Computed values

Compound	Space group	Method	Remark	Result
Ca2CoTaO6	P21/m	r2SCAN+U	without scattering by spins	BTE-calculated LTC along the a axis at 300 K using r2SCAN+U 3.78 W/(m·K); lattice thermal conductivity along the b axis at 300 K (BTE, r2SCAN+U) 4.63 W/(m·K); c-axis lattice thermal conductivity at 300 K from the Boltzmann transport equation with r2SCAN+U 3.57 W/(m·K); phonon thermal conductivity κ$_{ph}$ in the direction where it is highest, from the Boltzmann equation with r2SCAN+U at 300 K 4.63 W/(m·K); average κ$_{L}$ at 300 K without isotope scattering (r2SCAN+U, phonon BTE) 4.00 W/(m·K)
Ba2ScSbO6	Fm-3m	r2SCAN+U	-	BTE-calculated LTC along the a axis at 300 K using r2SCAN+U 8.98 W/(m·K); lattice thermal conductivity along the b axis at 300 K (BTE, r2SCAN+U) 8.98 W/(m·K); c-axis lattice thermal conductivity at 300 K from the Boltzmann transport equation with r2SCAN+U 8.98 W/(m·K); phonon thermal conductivity κ$_{ph}$ in the direction where it is highest, from the Boltzmann equation with r2SCAN+U at 300 K 8.98 W/(m·K); phonon mean free path at 50% cumulative lattice thermal conductivity at 300 K (BTE, r2SCAN+U) 62.9 nm; average κ$_{L}$ at 300 K without isotope scattering (r2SCAN+U, phonon BTE) 9.03 W/(m·K)
Ba$_{3}$Mn$_{2}$O$_{8}$	R$\bar{3}$m, no. 166	r2SCAN+U	without scattering by spins	BTE-calculated LTC along the a axis at 300 K using r2SCAN+U 0.93 W/(m·K); lattice thermal conductivity along the b axis at 300 K (BTE, r2SCAN+U) 0.93 W/(m·K); c-axis lattice thermal conductivity at 300 K from the Boltzmann transport equation with r2SCAN+U 1.10 W/(m·K); phonon thermal conductivity κ$_{ph}$ in the direction where it is highest, from the Boltzmann equation with r2SCAN+U at 300 K 1.10 W/(m·K); average κ$_{L}$ at 300 K without isotope scattering (r2SCAN+U, phonon BTE) 0.98 W/(m·K)
Cu3V2O8	P21/c	r2SCAN+U	without scattering by spins	BTE-calculated LTC along the a axis at 300 K using r2SCAN+U 6.95 W/(m·K); lattice thermal conductivity along the b axis at 300 K (BTE, r2SCAN+U) 7.50 W/(m·K); c-axis lattice thermal conductivity at 300 K from the Boltzmann transport equation with r2SCAN+U 4.22 W/(m·K); phonon thermal conductivity κ$_{ph}$ in the direction where it is highest, from the Boltzmann equation with r2SCAN+U at 300 K 7.50 W/(m·K); average κ$_{L}$ at 300 K without isotope scattering (r2SCAN+U, phonon BTE) 5.79 W/(m·K)